## YScIn$_{2}$N$_{4}$ (Fmmm)
DFT-PBE results
hole effective mass m$_{h}$* harmonically averaged over directions: 0.493 m0
relative energy taking the Pmm2 atomic ordering with 46% unlike-species pairs as zero: 8.402 meV per atom